formula; symmetry; case; method; remark; result
conversion of [As(C2H4NO2)(OH)2] to [As(C2H4NO2)2(OH)] in water with uptake of C2H5NO2 and release of H2O; -; ligand, in any protonation state: glycinate; ωB97M-V/SMD//B3LYP-D4 with no outer waters; not checked against measurements, and ωB97M-V/SMD's mean absolute error on binding constants is 9.3 log units; "log10 of the equilibrium constant at 25 °C -4.2; standard Gibbs energy of reaction at 25 °C 23.8 kJ/mol"
vacancy-compensated N-doped Hf0.5Zr0.5O2 (monoclinic, P21/c) with 3.12% N on anion sites and 1.56% vacancies on O sites; -; coherent with the (001) plane of the polar phase at -2% biaxial strain, in its own most stable orientation, one SQS supercell (Hf16Zr16O61N2); r2SCAN+rVV10; not checked against measurements; "mean static permittivity (at fixed strain) 17.6; static permittivity normal to the film (at fixed strain, with its long axis along the film's normal and its twofold axis in the film's plane) 15.5; mean optical permittivity 4.84; lowest principal static permittivity (at fixed strain) 15.2; middle principal static permittivity (at fixed strain) 18.6; highest principal static permittivity (at fixed strain) 19.0"
monoclinic ZrO2; P21/c; Al on Zr's site next to La on Zr's site, charge -1, spin 1/2, about C1 symmetry, nucleus: Al with 6 O at 1.86 to 2.16 Å, part of the defect, 1.88 Å from the atom with the most spin; HSE06 hybrid DFT; this charge is never the stable one; "quadrupole coupling eQVzz/h of ²⁷Al -3.85 MHz; field-gradient asymmetry η 0.35; net spin on the atom (in its Voronoi cell) -0.004 electrons; net s spin on the atom (in its PAW sphere) -0.001 electrons; net p spin on the atom (in its PAW sphere) -0.002 electrons; net d spin on the atom (in its PAW sphere) -0.001 electrons"
amorphous In-Ga-Zn oxide (In:Ga:Zn = 3:2:1); -; "Zn atom (bonded to 4 O; 3.29 Å from the defect) at an O vacancy holding one H (charge +1; as H on metal; the missing O was bonded to 1 In, 2 Ga and 1 Zn; nearest metals Ga at 1.8 Å, In at 2.0 Å, Ga at 2.6 Å, Zn at 3.1 Å and Ga at 3.2 Å)"; r2SCAN meta-GGA; "not checked against measurements; a learned potential made the glass; without the cell's charged background, about 0.2 eV higher per unit of positive charge; with the core hole its sign may differ"; "initial-state Zn 1s binding-energy shift (relative to its element's mean in the defect-free film) 0.13 eV; initial-state Zn 1s binding-energy shift (relative to the same atom without the defect) -0.08 eV"
SiO2 (nitrided) on SiC (4H polytype, polar planes); -; "O vacancy with added H (charge 0; spin moment 1 μB; 1.6 Å into the amorphous SiO2 from the interface at the Si face (0001) of 4H-SiC; nearest its centre are Si at 0.7 Å, O at 1.5 Å and O at 1.5 Å) in a stack"; PBEsol on HSE06 geometries; "atoms' shifts narrowly missed their lab check; one small model of the interface; a lower structure may be missing"; "initial-state Si 2p binding-energy shift caused by the defect (one atom 0.7 Å from the defect's centre) -0.49 eV; initial-state O 1s binding-energy shift caused by the defect (one atom 1.5 Å from the defect's centre, the lower in value of 2 sorts there) -0.20 eV; initial-state O 1s binding-energy shift caused by the defect (one atom 1.5 Å from the defect's centre, the higher in value of 2 sorts there) -0.01 eV; initial-state N 1s binding-energy shift caused by the defect (one atom 1.8 Å from the defect's centre) -0.03 eV; initial-state Si 2p binding-energy shift caused by the defect (one atom 2.8 Å from the defect's centre) -0.02 eV; initial-state Si 2p binding-energy shift caused by the defect (one atom 3.0 Å from the defect's centre) -0.08 eV"
ordered Mg0.5Zn0.5Se; P-4m2; P substituting for Se (P_Se), ordered alloy; DD-RSH-CAM; "a further charge may be stable; this method missed its lab check"; "highest stable charge 3 e; lowest stable charge -1 e"
gaseous InH(NH2)2; -; name: diamidohydridoindium; G0W0@ωB97X-D3(BJ)//ωB97X-D3(BJ); not checked against measurements; "binding energy of occupied level 8 (counted from the highest, with levels of like energy grouped) 24.3 eV; binding energy of occupied level 9 (counted from the highest, with levels of like energy grouped) 26.0 eV"
the reaction Ru(chd)(CO)3* → Ru(CO)3* + chd* on Al-terminated RuAl(100) precovered with 1.9 CH3CH(CH2)CH3 per nm²; -; 1.61 nm² cell, chd: 1,3-cyclohexadiene; harmonic transition-state theory on optB88-vdW//rev-vdW-DF2; "the same calculation in rev-vdW-DF2 missed its lab check on clean surfaces' barriers; a lower path may have been missed; DFT didn't follow the whole path; may be too fast, as any rise to the separated fragments isn't counted"; "log10 of the forward rate constant in s⁻¹ (200 °C) 7.1; log10 of the forward rate constant in s⁻¹ (300 °C) 8.2; log10 of the forward rate constant in s⁻¹ (400 °C) 9.0"
amorphous La2Si2O7; -; reaction Si-O + H2S → Si-SH + H-O of one molecule with one Si-O bond, at one 1.66 Å bond picked as typical, with the attacked Si bonded to 4 O, and the leaving O to 2 Si at an angle of 118° to the bond; rev-vdW-DF2 on r2SCAN+rVV10 geometries; "barely checked against measurements; a learned potential made the glass; other bonds change too; probably about 0.2 eV too low, to judge by coupled cluster on molecules; the search is unsure in glasses with a metal; the highest of 2 saddles; includes the molecule's move from another atom, where it may react more easily; a higher saddle may lie on the way"; activation barrier (from the molecule's lowest state beside the bond) 0.85 eV
amorphous SiO2 slab bearing 4.1 OH per square nanometer of surface; -; "band of the bend of OH bonded to Si (the higher in wavenumber of 2 such; one mode per cell) at the reacting site before the step O-H* + HfCl4 → O-HfCl3* + HCl, computational cell 1.5 nm² in area"; rev-vdW-DF2; "such values missed their lab check in r2SCAN+rVV10; one small patch, and a learned potential made the glass"; harmonic wavenumber 1076 cm-1
ordered Mg0.5Zn0.5O; Pmc21; Mo substituting for Mg (Mo_Mg), ordered alloy; r2SCAN meta-GGA; the spin is unsure; "unpaired electrons (charge +4) 0.0; unpaired electrons (charge +3) 1; unpaired electrons (charge +2) 2; local moment on the Mo atom (charge +3, in its PAW sphere) 0.81 μB; local moment on the Mo atom (charge +2, in its PAW sphere) 1.65 μB"
HfO2:La (Pca2₁, 6.25% cation-site substitution, 1.56% of O sites vacant for charge balance); -; film orientation (111), -1% biaxial strain, single quasi-random Hf30La2O63 supercell, lowest unconstrained path located for switching 32 formula units; HSE06 on r2SCAN+rVV10 geometries; -; computed band gap (at the transition state) 5.14 eV
gaseous CrO2(NEtMe)2; -; name: bis(ethylmethylamido)dioxochromium; binary-encounter-Bethe (BEB) theory on Hartree-Fock orbitals with an ωB97M-V threshold; "not checked against measurements; its ionization threshold is unsure"; "peak total electron-impact ionization cross section 24.9 Å²; electron energy at the peak of the ionization cross section 84 eV"
zinc-blende GaP; F-43m; Si on Ga's site next to interstitial H, charge +1, spin 1/2, about C3v symmetry, nucleus: Ga with 4 P at 2.34 to 2.37 Å, 6.49 Å from the atom with the most spin, mean of 3 alike; HSE06 hybrid DFT; "this charge is never the stable one; the isotropic part lacks core polarization"; "principal ⁶⁹Ga hyperfine value (smallest in size) 45.1 MHz; principal ⁶⁹Ga hyperfine value (middle in size) 46.0 MHz; principal ⁶⁹Ga hyperfine value (largest in size) 54.9 MHz"
bare Cu2O(111); -; reaction TiCl4 → TiCl3* + Cl* (dissociative adsorption), simulation box cross-sectional area: 1.24 nm2; r2SCAN+rVV10; "other bonds change too; charges from the smooth valence density"; "total Bader charge of the atoms that came from the gas (at the transition state) -0.24 e; total Bader charge of the atoms that came from the gas (with the products adsorbed) -0.21 e"
the gas-phase dissociative electron attachment e⁻ + Ni(OH)(hfac) → Ni(hfac)⁻ + OH; -; hfac: hexafluoroacetylacetonato; B2GP-PLYP-D3(BJ)//ωB97X-D3(BJ); "not checked against measurements; the double hybrid and the other functionals disagree; a ground state's spin is unsure; spin-contaminated; an electronic state is unsure"; thermochemical threshold energy at 0 K 2.58 eV
bare Al(111) surface; -; "surface Al atom (bonded to 9 Al, and to C of the adsorbate; 0.1 Å above the adsorbate-free surface's top heavy atom) beside the adsorbed product of the step W(CO)6 → W(CO)5* + CO*, surface coverage 0.91 nm⁻²"; PBEsol ΔSCF on r2SCAN+rVV10 geometries; "its lab check passed, but had no case like this; the product may have lower forms"; "core-level Al 2p3/2 binding energy (from the Fermi level, calibrated to one measured line) 72.91 eV; core-level Al 2p3/2 binding-energy shift (relative to the substrate's own line) 0.27 eV"
amorphous InGaO_x (In/Ga = 1/5); -; "Ga atom (neighbours O at 1.86, 1.89, 1.91, 2.03 and 2.08 Å; nearest metal Ga at 3.03 Å; 2.99 Å from the defect) at an O vacancy (charge +2; the missing O was bonded to 3 Ga; nearest metals Ga at 1.9 Å, Ga at 2.2 Å, Ga at 2.8 Å, Ga at 3.0 Å and Ga at 3.3 Å)"; LAK ΔSCF on r2SCAN geometries; "not checked against measurements; a learned potential made the glass; includes a lasting rearrangement of the glass; without the cell's charged background, about 0.2 eV higher per unit of positive charge"; core-level Ga 2p binding-energy shift (relative to its element's mean in the defect-free film) -0.78 eV
gaseous SbH2(NHtBu); -; name: (tert-butylamido)dihydridoantimony; ωB97M-V//ωB97X-D3(BJ); not checked against measurements; vertical ionization energy 8.51 eV
wurtzite ZnO; -; Al–Ag defect pair (Al_Zn–Ag_Zn), charge 0, C1 symmetry, local vibrational mode: the highest of 8, mainly a stretch of O-Al; HSE06 at r2SCAN's lattice; its lab check passed, but had no case like this; harmonic wavenumber 775 cm-1
rutile SnO2, clean (110) surface; -; ordered monolayer of the phosphonic acid C12H11O3P (R-PO(OH)2 → RPO3H* + H*, R = biphenyl-4-yl, H* on a surface anion), surface density 2.33 molecules per nm², 1 in each cell; rev-vdW-DF2; "this kind of calculation missed its lab check; sensitive to the slab's thickness; such changes were mostly too negative; protons moved, so the layer isn't quite the equation's product; may be far off, as the layer closes the slab's gap"; change in work function on coating (the step in the vacuum level, with no band bending) -0.97 eV
AlH(N(CH3)3) adsorbed on Al-terminated NiAl(100); -; -; rev-vdW-DF2; -; "net Bader charge on the adsorbate -0.41 e; work function change on adsorption (one adsorbate per 1.0 nm²) -1.60 eV; highest harmonic wavenumber of the adsorbate 3039 cm-1"
conversion of the ring species cyclo[CH2CH2CH2CH2CH2CH2]* to cyclo[CH2CH2CH2CH2CH2CH]* with release of H* onto Si/Ti-terminated Ti5Si3(0001); -; -; rev-vdW-DF2; "this method missed its lab check; the program warned about an electronic state"; "activation barrier from the adsorbed reactant 0.44 eV; energy of the transition state relative to the gas-phase reactant -0.26 eV"
alpha-GaN; -; F–P defect pair (F_i–P_N), charge +1, Cs symmetry, atom: the defect's P, with 1 F and 3 Ga as neighbours; r2SCAN meta-GGA; -; "single-atom (Einstein) wavenumber (stiffest axis, with all other atoms held) 492 cm-1; single-atom (Einstein) wavenumber (middle axis, with all other atoms held) 432 cm-1; single-atom (Einstein) wavenumber (softest axis, with all other atoms held) 392 cm-1"
otherwise clean Si(001)-2×1; -; band of the Si-H stretch of SiH bonded to two Si and Sn (one mode per cell) at the reacting site before the step H* + H* → H2(g) (at the two atoms of one dimer (Si-H and Sn-H)), 2.4 nm² cell; rev-vdW-DF2; -; mean length of the stretching bonds 1.505 Å
Ge-O bond breaking by F⁻(aq) in SiGe modeled as a GeH(SiH3)2-OH cluster; -; associative attack at 1 molar etchant, with 3 more water molecules included explicitly; LC-ωPBE-D3(BJ)/SMD//B3LYP-D4; "this method missed its lab check; in ωB97M-V/SMD it lies below a neighboring minimum, so is no barrier from that side"; Gibbs energy of the second transition state relative to the separated reactants (Ge-O breaks and 2 H transfers, 25 °C) 88.4 kJ/mol
amorphous GaZnO_x (Ga/Zn = 1/2); -; "Zn atom (with a share of the trapped electrons; neighbours O at 1.93, 1.98 and 1.99 Å; nearest metal Ga at 2.47 Å; 1.51 Å from the defect) at an O vacancy (charge 0; the missing O was bonded to 1 Ga and 2 Zn; nearest metals Ga at 1.5 Å, Zn at 1.5 Å, Zn at 2.1 Å, Ga at 3.2 Å and Zn at 3.4 Å)"; LAK ΔSCF on r2SCAN geometries; "not checked against measurements; a learned potential made the glass"; core-level Zn 2p binding-energy shift (relative to its element's mean in the defect-free film) -0.01 eV
zinc-blende GaAs; F-43m; interstitial Ta, net spin 3 μB at charge +2 and 2 μB at charge +1; r2SCAN meta-GGA; this method missed its lab check; "transition level above valence band (+2/+1) 0.65 eV; transition level below conduction band (+2/+1) 0.31 eV"
Al3Sc; Pm-3m; L12, (001)[110] shear, remaining stress components relaxed to zero; r2SCAN meta-GGA; "not checked against measurements; approximate; only a few wavevectors were tested"; "true stress at the first instability (by a soft phonon) 11.9 GPa; engineering shear strain at the first instability 21.2 %"
aqueous cleavage of the Si-H bond of Si(OSiH3)(SiH3)2-H (a cluster model of silicon's native oxide) by F⁻ with NH4⁺; -; explicit solvation by 3 extra waters, 1 molar etchant in preassociated form, associative channel; r2SCAN-D4/SMD//B3LYP-D4; this method missed its lab check; "Gibbs energy of the reactant complex relative to the separated reactants (25 °C) 17.7 kJ/mol; Gibbs energy of the intermediate relative to the separated reactants (adduct, 25 °C) 31.7 kJ/mol; Gibbs energy of the second transition state relative to the separated reactants (Si-H breaks and H transfer, 25 °C) 59.8 kJ/mol; Gibbs energy of the product complex relative to the separated reactants (25 °C) -46.1 kJ/mol"
β-Si3N4(0001) with 6.0 NH2 and 6.0 NH per nm²; -; "Si atom (in I3Si; bonded to 3 I, and to N of the surface) of the adsorbed product of the step N-H* + SiI4 → N-SiI3* + HI, coverage 0.67 per nm²"; HSE06 ΔSCF on r2SCAN+rVV10 geometries; "not checked against measurements; the product may have lower forms"; core-level Si 2p3/2 binding-energy shift (relative to Si bonded to 4 I in gaseous SiI4) -2.13 eV
V substituted at the Pd position in non-crystalline Pd80Si20; -; averaged over sites; RPBE on r2SCAN geometries; "not checked against measurements; a learned potential made the glass; only 2 sites gave a value; sites were chosen for an easy hop of the host's atom"; barrier to hop into a neighbouring Pd vacancy 0.27 eV